compound, symmetry, case, functional, remark, result, experimental value
Ba2LuBiO6, "C2/m, no. 12", "neutral V(O) defect (5-fold site), 30-atom cell, from the pure elements", r²SCAN, -, formation energy E_f 3.00 eV, -
SrHfB2C2, P-3m1, "(11-20) surface, 7.4 Å film", r²SCAN, -, average DOS within approximately ±0.2 eV of the Fermi level 0.366 states/eV per atom, -
CoPtNi2, P4mm, "(110) surface, 7.4 Å film", r²SCAN, -, workfunction 4.98 eV, -
lithium aluminum hydride (LiAlH4), "I41/a, no. 88", "Zn(Al) defect, 25% Zn", r²SCAN, doubtful, lattice volume change on a per-atom basis -1.989 %, -
Sr3Cu2Ge3, Cmcm, -, vdW-DF3-opt1, doubtful: it includes the strain energy of another functional's geometry, formation energy from the elements -0.50 eV atom⁻¹, -
(100) CaFeNiSi2 surface, "I-4m2, no. 119", 11.6 Å film, WC, -, net magnetization 0.18 μB/atom, -
CdZn5S6, "Cm, no. 8", "neutral V(S) defect (site 5 of 6), 24-atom cell", AK13, -, calculated widest band gap in the vicinity of the Fermi level 2.296 eV; calculated gap between the highest occupied and lowest unoccupied levels 2.296 eV, -
Rb2AuCl, "R-3m, no. 166", "neutral V(Cl) defect, 28-atom cell", PBEsol, "doubtful: the moment doesn't fit the electron count, so bands are partly filled on this k-mesh", net spin magnetization integrated over the cell 0.750 μB; maximum local spin moment 0.013 μB, -
Ca3Pd2In3Ge, "P-62m, no. 189", -, SevenNet-0 (machine-learned potential), without LO-TO splitting, highest phonon wavenumber at q = 0 (without LO–TO splitting) 167 cm⁻¹, -
Cd3Zn3S4Se2, "C2, no. 5", -, HSE06, -, formation energy from the elements -0.84 eV atom⁻¹, -
Rb4PbBr6, "R-3c, no. 167", "Se(Br) defect, 8.33% Se", LDA, -, calculated widest band gap in the vicinity of the Fermi level 2.901 eV; calculated gap between the highest occupied and lowest unoccupied levels 0.093 eV, -
NiAgF2, R-3m, "(11-20) surface, 4.4 Å film", r²SCAN, -, net magnetization 0.44 μB/atom, -
aluminum nitride (AlN), "Fm-3m, no. 225", "Ag(Al) defect, 1 in 27", HISS, -, calculated widest band gap in the vicinity of the Fermi level 4.067 eV; calculated gap between the highest occupied and lowest unoccupied levels 1.770 eV; net spin magnetization integrated over the cell 2 μB; maximum local spin moment 0.756 μB, "undoped AlN (hexagonal, P63mc): band gap 6.0 eV"
Fe2Ru3Co4Ni, "Pm, no. 6", -, PBEsol, -, V/N 11.4 Å3/atom, -
PtAl5, "I4/mcm, no. 140", "Au(Pt) defect, 1 in 4", SCAN, doubtful, average DOS within approximately ±0.4 eV of the Fermi level 0.216 states/eV per atom, -
Mg2Pd3Sb, "P-3m1, no. 164", "neutral Pd(Mg) defect (site 1 of 3), 36-atom cell", PBEsol, -, average DOS within approximately ±0.4 eV of the Fermi level 0.380 states/eV per atom, -
Ti3FeN, "Cmcm, no. 63", "P(N) defect, 1 in 6", PBEsol+DMFT, -, largest persistent d-electron local moment in the paramagnet 0.286 μB; max. instantaneous d moment 1.814 μB, -
YScSn, "P4/nmm, no. 129", -, r²SCAN, -, cell parameter a 4.418 Å; c-axis lattice parameter 8.155 Å; density 5.270 g/cm3; average nearest-neighbor distance 3.116 Å; minimum distance between any two atoms 3.076 Å, -
tetragonal scheelite bismuth vanadate, -, "Ni(Bi) defect, 1 in 4", r2SCAN+rVV10, "doubtful: the moment doesn't fit the electron count, so bands are partly filled on this k-mesh", net spin magnetization integrated over the cell 2.582 μB; maximum local spin moment 1.690 μB, -
TaNb5As3P3, "Imm2, no. 44", "neutral V(Ta) defect, 48-atom cell, from the pure elements", r2SCAN+SOC, doubtful: it includes the strain energy of another functional's geometry, formation energy E_f 3.73 eV, -
CuBi, -, "In(Bi) defect (11-fold site) in a sheet, 1 in 16", HSE06, doubtful, workfunction 4.01 eV, -
(010) Co2Pt6Ni surface, "Fmmm, no. 69", 5.6 Å film, PBEsol, -, workfunction 5.53 eV, -
Ba2Pt3AgSn4, P-4m2, "neutral Sn-on-Pt antisite (5-fold site), 30-atom cell", r²SCAN, -, average DOS within approximately ±0.4 eV of the Fermi level 0.467 states/eV per atom, -
HfTi5Nb2N8, "I4/mmm, no. 139", "neutral V(N) defect (next to 1 Hf, 2 Nb and 3 Ti), 32-atom cell", r²SCAN, -, average DOS within approximately ±0.4 eV of the Fermi level 0.440 states/eV per atom, -
CaSb, "P63/mmc, no. 194", -, GAM, -, formation energy from the elements -0.48 eV atom⁻¹, -
(11-20) ScInTe2 surface, "R-3m, no. 166", 10.4 Å film, r²SCAN, -, specific surface energy 0.48 J m⁻², -
La2Pd6Zn, "P-3m1, no. 164", "neutral V(La) defect, 27-atom cell, from the pure elements", r²SCAN, -, formation energy E_f 5.14 eV, -
(010) AgCu2AuSn2 surface, "Cmcm, no. 63", 18.9 Å film, HISS, -, calculated electronic band gap 0.00 eV, -
(110) Co2ZnSi surface, "Fm-3m, no. 225", 5.9 Å film, r²SCAN, -, average nearest-neighbor distance 2.369 Å; slab thickness between the outermost nuclei 4.650 Å; minimum distance between any two atoms 2.325 Å, -
Y2CI2, R-3m, "sheet, 2 layers", PET-OMAD-S+D3(BJ) (machine-learned potential), -, energy of cleavage 0.53 J m⁻², -
(100) BaMn2Bi2 surface, "I4/mmm, no. 139", 4.5 Å film, HSE12, not the ground state, calculated electronic band gap 0.00 eV, -
(100) Ag2Ga2SSe3 surface, "C2, no. 5", 10.9 Å film, PBEsol, -, valence band maximum below the vacuum level 6.06 eV, -